crystal	space group	case	theory	remark	result
wurtzite CdS	-	Cd-site In	r2SCAN+rVV10	-	Q$_{Bader}$(In), q = +1 1.38 e
freestanding (001)-oriented HfO$_2$ thin film 3 cation layers thick, cut from the ferroelectric orthorhombic Pca2_1 phase	-	c-axis polarization, per 26 Å² cell: 1 extra OH⁻ on the positive side, 1 extra H⁺ on the negative side	HSE06 on r2SCAN+rVV10 geometries	not checked against measurements; sensitive to the arrangement of H; the k-mesh can miss a band edge	electron affinity of the P+ face measured from the bulk E$_C$ 1.53 eV; electron affinity E$_{vac}$ − E$_C$ (bulk E$_C$, surface with negative bound polarization charge) 1.79 eV
gas-phase dissociation HfCl3(SMe) → HfCl2(SMe) + Cl	-	-	r2SCAN-D4//ωB97X-D3(BJ)	not checked against measurements	bond strength (BDE, 0 K) 5.32 eV
aqueous cleavage of the Ge-Si bond of GeH-Si at a corner of a ten-atom cage cut from silicon and capped with H, as on a (111) face, with Si elsewhere (a cluster model of SiGe) by water	-	direct reaction in pure water with 3 more waters included explicitly, no intermediate adduct	PBE0-D3(BJ)/SMD//B3LYP-D4	this method missed its lab check; the change with temperature is unreliable; ωB97M-V's barriers for Ge and SiGe are far above those from measured etch rates	log10 of the Eyring rate constant per bond (s⁻¹) in pure water at 80 °C -16.5; log10 of the Eyring rate constant per bond (s⁻¹) in pure water at 160 °C -12.5
CH$_2$NCH adsorbed on the Ni/Si termination of NiSi(111)	-	-	rev-vdW-DF2	this method missed its lab check	E$_f$ [CH$_4$(g)/NH$_3$(g)/H$_2$(g) reference] 1.93 eV
a-Ga-Zn-O (cation ratio Ga:Zn = 5:1)	-	Ga atom (bonded to 4 O; 3.81 Å from the defect) at interstitial H (charge -1; as H on metal; nearest metals Zn at 1.7 Å, Ga at 1.7 Å, Zn at 3.1 Å, Ga at 3.2 Å and Zn at 3.2 Å)	LAK on r2SCAN geometries	such values missed their lab check; a learned potential made the glass; usually not the lowest form at this charge; includes a lasting rearrangement of the glass	⁷¹Ga quadrupolar coupling constant C_Q 27.4 MHz
bixbyite In$_2$O$_3$	-	vacancy on the O sublattice, uncharged defects, concentration 1×10^20 cm^-3	PBEsol (partly with r2SCAN force constants) + T-matrix and Boltzmann transport	the same calculation in r2SCAN missed its lab check; a lower structure may have been missed; this charge state may not be the stable one	lattice contribution to the thermal conductivity at 200 K 13.0 W/m-K; lattice contribution to the thermal conductivity at 400 K 7.00 W/m-K; lattice contribution to the thermal conductivity at 600 K 5.04 W/m-K
Ti(0001) with 3.4×10¹⁴ cm⁻² Cl adsorbed on the terrace	-	etch step *TiCl + *Cl → TiCl2(g) (the Ti is an adatom, and takes Cl from the terrace), A = 1.19 nm² per surface cell	r2SCAN+rVV10	r2SCAN+rVV10's magnetism here may be an artefact	r(Ti-Cl) at the TS, bond formed 3.11 Å; Ti-Cl distance at the transition state, a bond that the reaction breaks, shorter of two 2.51 Å; r‡(Ti-Cl), longer of two cleaved bonds 2.60 Å; lower-bound estimate of the imaginary harmonic frequency at the transition state 65 cm⁻¹
wurtzite ZnO	P63mc	Au on Zn's site, charge +2, spin 1/2, about Cs symmetry, nucleus: O with 4 Zn at 1.94 to 1.98 Å, 3.09 Å from the atom with the most spin, mean of 2 alike	HSE	-	¹⁷O A$_{iso}$ -4.27 MHz; ¹⁷O anisotropic HFCC A$_{aniso}$ (A∥ = A$_{iso}$ + 2A_aniso) -5.12 MHz; ¹⁷O quadrupole coupling constant -0.59 MHz; asymmetry parameter of the electric-field-gradient (EFG) tensor 0.42; spin-up minus spin-down electron count in the atom's Voronoi cell 0.028 electrons; spin-up minus spin-down s occupation in the atom's PAW sphere 0.001 electrons
amorphous In-Ga-Zn oxide (In:Ga:Zn = 5:1:3)	-	O atom (bonded to 3 In and 1 Zn; 2.61 Å from the defect) at an O vacancy (charge +2; the missing O was bonded to 3 In and 1 Ga; nearest metals In at 2.3 Å, In at 2.3 Å, Ga at 2.5 Å, In at 2.6 Å and In at 3.4 Å)	LAK on r2SCAN geometries	such values missed their lab check; a learned potential made the glass	¹⁷O quadrupole coupling constant (C_Q) 3.25 MHz
the gas-phase dissociative ionization e⁻ + Ti(NH2)(NMe2) → Ti(NH2) + NMe2⁺ + 2 e⁻	-	-	r2SCAN-D4//ωB97X-D3(BJ)	not checked against measurements; a structure keeps a stray imaginary mode; a ground state's spin is unsure; the ion is taken intact, though it has a lower isomer	reaction threshold energy from thermochemistry at 0 K 12.10 eV
fluorinated α-Al2O3(0001), with 15.3 bridging F per nm²	-	band of the Al-F stretch of F bonded to two Al (mixed with the skeletal bend at Al bonded to three F and three O; motion of the slab's own bonds; 20 modes per cell), A$_{cell}$ = 1.4 nm²	rev-vdW-DF2	not checked against measurements	I$_{IR}$ per cell (E ⊥ surface) 0.0 km/mol
clean molybdenum (110) surface	-	reaction C4H7O* → C3H7* + CO* at a full inhibitor layer of butanoic acid (bound by nPrCOOH → C4H7O* + O* + ½ H2; 3.9 per nm²), slab cell with a surface area of 1.54 nm²	transition-state theory on optB88-vdW//r2SCAN+rVV10	r2SCAN+rVV10 missed its lab check on layers' densities and losses	Arrhenius E$_a$ of the forward reaction at 250 °C 1.37 eV; log10(k$_f$/s⁻¹) at 250 °C 0.0; log₁₀ of the forward reaction rate per surface site (s⁻¹) at 250 °C, back reaction ignored 0.0
hydroxylated monoclinic ZrO2(-111), with 4.5 bridging OH per nm²	-	reaction butanal → butanal* (bound by its C and its O), 1.33 nm² cell, gas at 10 Pa	transition-state theory on HSE06-D3(BJ)//r2SCAN+rVV10	r2SCAN+rVV10 missed its lab check on sticking probabilities; includes a rearrangement of the surface; the product can fall back, so it assumes a further step that takes 1 s; with estimated vibrations	lg(r$_{net}$ / s⁻¹) per site, competing pathways excluded, T = 150 °C -1.8; lg(r$_{net}$ / s⁻¹) per site, competing pathways excluded, T = 250 °C -4.1; lg(r$_{net}$ / s⁻¹) per site, competing pathways excluded, T = 350 °C -5.8; lg(r$_{net}$ / s⁻¹) per site, competing pathways excluded, T = 450 °C -7.0
aqueous-phase [CoCl(OH)(H$_2$O)$_3$]	-	trigonal bipyramidal, quartet	B3LYP-D4/C-PCM with 12 explicit outer waters	-	average Co–Cl bond length 2.366 Å; mean Co–OH bond distance 1.961 Å; average Co–OH₂ bond length 2.159 Å; number of hydrogen bonds accepted from the solute by outer-shell water molecules 7; number of H-bonds accepted from outer-shell waters 6
a-In-Ga-O (cation ratio In:Ga = 1:5)	-	O atom (bonded to 2 In and 1 Ga at 1.82 to 2.14 Å), quenched sample no. 1, free of defects	r²SCAN	such values missed their lab check; a learned potential made the glass	¹⁷O quadrupole coupling constant (C_Q) 3.19 MHz; EFG tensor asymmetry 0.73
H/Si(001)-(2×1), H-covered everywhere but the reaction site	-	reaction SiH2CH3* → SiH* + CH4(g) (elimination from an adsorbed fragment; the group's CH3 leaves with one of its own H atoms) at the two atoms of one dimer (Ge-SiH2CH3 and Ge-H), lateral cell area of 2.36 nm²	ωB97M-V//r2SCAN+rVV10	not checked against measurements	activation energy 2.96 eV; backward barrier from the adsorbed products 1.26 eV
the gas-phase protolysis IrCp(CO)2 + CH3OH → Ir(CH3O)(CO)2 + CpH	-	-	ωB97X-D3(BJ)	-	ΔS‡ (298 K, 1 bar, singlet path, vs. separated reactants) -166.1 J/(mol K); ΔZPVE from the separated reactants to the singlet TS -8.1 kJ/mol
the gas-phase dissociation InF3⁺ → InF2 + F⁺	-	-	ωB97M-V//ωB97X-D3(BJ)	not checked against measurements	dissociation energy at 0 K 8.85 eV
beta-SiC	-	C-site Au, q = +3, n$_{def}$ = 1 × 10²⁰ cm⁻³, no scattering by free carriers	r2SCAN + T-matrix and Boltzmann transport	this method missed its lab check on dopants that give free carriers; the defect's scattering is probably a little low	average phonon-defect scattering rate at 2 THz due to force-constant changes only 0.19 ns⁻¹; average phonon-defect scattering rate at 3 THz due to force-constant changes only 1.2 ns⁻¹; average phonon-defect scattering rate at 4 THz due to force-constant changes only 6.0 ns⁻¹; average phonon-defect scattering rate at 6 THz due to force-constant changes only 230 ns⁻¹; average phonon-defect scattering rate at 8 THz due to force-constant changes only 110 ns⁻¹; average phonon-defect scattering rate at 12 THz due to force-constant changes only 100 ns⁻¹
gaseous AlMe(OMe)	-	name: methoxo(methyl)aluminium	PBE0-D3(BJ)//ωB97X-D3(BJ)	not checked against measurements	vertical IE 7.35 eV; adiabatic IE 6.48 eV; electron affinity at the fixed neutral geometry 0.68 eV; adiabatic electron affinity E$_{ea}$ 1.00 eV; vertical photodetachment energy of the anion 1.23 eV
W adatom on a freestanding 2H-WS$_2$ monolayer	-	-	rev-vdW-DF2	the same atoms are lower as another defect; such values missed their lab check	(+1/0) level relative to the valence band maximum 0.43 eV; (+1/0) level's depth below the conduction band minimum 1.44 eV; charge-state transition energy E(+1/0) on the absolute vacuum scale -5.50 eV; (0/-1) level relative to the valence band maximum 1.77 eV; (0/-1) level's depth below the conduction band minimum 0.09 eV; charge-state transition energy E(0/-1) on the absolute vacuum scale -4.15 eV
isolated neutral Sn–Ir atom pair	-	lowest electronic state found, interaction energy divided by the bare nuclear Coulomb repulsion	scalar-relativistic r2SCAN	not checked against measurements; lacks spin-orbit coupling, which matters here	screening function of the repulsive pair potential at 1.8 Å 0.000157; screening function of the repulsive pair potential at 2 Å -5.07e-05; screening function of the repulsive pair potential at 2.2 Å -0.000144
Mg-doped polar orthorhombic ZrO$_2$ (Pca2₁) with Mg on 3.12% of cation sites and charge-compensating vacancies on 1.56% of O sites	-	(111) film, -3% biaxial strain, one Zr$_{31}$MgO$_{63}$ SQS, lowest-barrier unconstrained switching path found, 32 f.u.	HSE06 on r2SCAN+rVV10 geometries	-	calculated bandgap energy (at the transition state) 5.2 eV
[Ga(C$_3$H$_3$O$_4$)(H$_2$O)$_5$]²⁺ dissolved in water	-	octahedral, singlet, ligand bound by 1 carboxyl O, protonated at carboxyl O; ligand, in any protonation state: malonate	ωB97M-V/SMD//B3LYP-D4 with no outer waters	-	Ga partial atomic charge (IAO) 1.39 e; intrinsic atomic orbital charge on the malonate ligand -0.48 e; mean IAO fragment charge per aquo ligand 0.22 e; most positive H atomic charge (IAO) 0.456 e
isolated neutral Mg–Hf atom pair	-	lowest-lying state found, unrestricted orbitals	scalar-relativistic r2SCAN	-	⟨S²⟩(R = 1.2 Å) 6.17; ⟨S²⟩(R = 1.3 Å) 6.21; ⟨S²⟩(R = 1.4 Å) 6.02; ⟨S²⟩(R = 1.5 Å) 0.00; ⟨S²⟩(R = 1.6 Å) 0.00; ⟨S²⟩(R = 1.8 Å) 6.02
polar orthorhombic (Pca2_1) Hf$_{0.5}$Zr$_{0.5}$O$_2$, Gd on 6.25% of cation sites, Ga on 6.25% of cation sites, compensating O vacancies on 3.12% of O sites	-	σ = 0, single SQS configuration, Hf$_{14}$Zr$_{14}$Gd$_2$Ga$_2$O$_{62}$	r²SCAN	-	average clamped static dielectric constant 25.5; κ along the long axis a (static, fixed strain) 20.5; κ along b (static, fixed strain) 25.7; ε$_c$ at fixed strain (static, polar axis) 30.3
amorphous SiO2 with 4.1 OH per nm²	-	band of the umbrella of CH3 bonded to N (2 modes per cell) at the reacting site after the step O-H* + SiMe3(NMe2) → O-SiMe2(NMe2)* + CH4, 1.5 nm² cell	r2SCAN+rVV10	such values missed their lab check in r2SCAN+rVV10; one small patch, and a learned potential made the glass; noisy force constants; the product may have lower forms	ν̃_harm of the band's lowest-wavenumber component 1428 cm⁻¹; maximum harmonic wavenumber among the band's modes 1458 cm⁻¹
O vacancy in Ru(0001)/a-SiO$_2$/Ru(0001) with Δn_O = +1.1 nm⁻²	-	in a-SiO$_2$, 10.3 Å from the outermost atomic plane of the electrode at interface 2, coordinated by 2 Si, 10.5×10¹³ cm⁻²	HSE	one site in one model; run without spin; not checked against measurements	formation energy with the electron reservoir at the electrode Fermi level and O$_2$ molecules as the atomic reservoir 5.63 eV; scavenging energy for moving this site's O to an interstitial site inside the electrode (negative = favourable) 6.79 eV; O transfer energy from this site to the nearer interface (negative = favourable) 2.77 eV
gaseous SOF2	-	name: thionyl fluoride	PBE0-D3(BJ)//ωB97X-D3(BJ)	this method's mean absolute error is over its lab check's limit	adiabatic electron affinity E$_{ea}$ 1.20 eV
gaseous RuI3	-	name: ruthenium triiodide	ωB97M-V//ωB97X-D3(BJ)	not checked against measurements; a ground state's spin is unsure	adiabatic IE 8.71 eV
amorphous Si$_3$N$_4$, surface groups: 4.3 NH$_2$/nm² + 4.3 NH/nm²	-	reaction [C7H5O2]* + HfCl4 → Cl* + [C7H5O2]HfCl3 at a full inhibitor layer of benzoic acid (bound by PhCOOH + NH2* → C7H5O2* + NH3; 4.3 per nm²), 10 Pa gas pressure, 1.16 nm² cell	transition-state theory on r2SCAN+rVV10	not checked against measurements; a higher saddle may lie on the way; its edge-sharing tetrahedra may be unusually reactive; one patch of a glass that a learned potential made; the slab has a lower form; with estimated vibrations	lg(r$_{net}$ / s⁻¹) per site, competing pathways excluded, T = 150 °C -30.3; lg(r$_{net}$ / s⁻¹) per site, competing pathways excluded, T = 250 °C -24.9; lg(r$_{net}$ / s⁻¹) per site, competing pathways excluded, T = 350 °C -21.2